First-principles data

compound & space group & method & remark & result & experimental value \\
\hline
chalcopyrite SnZnP2 & - & r²SCAN & - & density 4.52 g/cm³; energy above competing phases -26 meV/atom; cohesive energy 3.14 eV/atom & density = 4.53 g/cm³ (chalcopyrite, from lattice constants) \\
Mg17Zn9NiO27 & R3m & r²SCAN & the magnetic order is undecided & magnetic moment 0.04 μB/atom & - \\
Sb4Se3 & R-3m & r2SCAN+D4 & - & elongation of the equilibrium shape 1; flatness of the equilibrium shape 2.92; share of the equilibrium shape on its main form of face 60 %; mean surface energy of the equilibrium shape 0.25 J/m²; formation energy of a 5 nm particle -0.108 eV per atom; sphericity of the equilibrium shape 0.75 & - \\
K2Rb2OBr2 & #139 & r2SCAN+rVV10 & - & bulk modulus 19 GPa & - \\